second transition state in the aqueous oxidation of the Si-Si bond of Si(SiH3)(OH)F-SiH3 (a cluster model of silicon) by HO2⁻, 3 further explicit waters, etchant at 1 mol/L, multistep oxidation; at this point: Si-O forms, Si-Si breaks and O-O breaks by ωB97M-V/SMD//B3LYP-D4 → Wiberg bond index (WBI) for the Si-Si bond to the departing group 0.68, IAO net charge q(Si) of the central atom 1.25 e, leaving Si atom charge (IAO) 0.26 e